Calculated properties

## InSc2Zr (I4/mmm, no. 139), (100) slab, film thickness 10.9 Å
vdW-DF-cx results
remark: doubtful: it includes the strain energy of another functional's geometry
surface energy γ: 1.60 J/m²

## Sr2PtSn6 (P-3m1), (10-10) surface, 11.6 Å film
r²SCAN+SOC results
surface energy γ: 0.41 J/m²

## MgCdZnTe3 (Imm2), (010) surface, 6.7 Å film
DFT (PBEsol) results
surface energy γ: 0.34 J/m²

## AlFe3Sc2 (P63/mmc, no. 194), (10-10) slab, film thickness 4.3 Å
hybrid DFT (HSE06) results
remark: doubtful: it includes the strain energy of another functional's geometry
surface energy γ: 1.54 J/m²